First-principles data

GaMoSb (I4mm) (fixed MoAlSb cell) was studied in r2SCAN, where its ρ0 × λ (∥ c) equals 69.16 10⁻¹⁶ Ω m².

AuAl (P6̄m2) (superlattice with 1/1 periodicity) was studied in r2SCAN, where its ρ0 × λ (∥ c) equals 8.703 10⁻¹⁶ Ω m².

ZnRhSr₂ (R3m) was studied in r2SCAN, where its ρ0 × λ (∥ c) equals 19.77 10⁻¹⁶ Ω m².

Within PBEsol, Ni₂ScCaAs₂ (P3̄m1) (fixed CaYNi₂As₂ cell) is found to have a ρ0 × λ (∥ c) of 81.28 10⁻¹⁶ Ω m².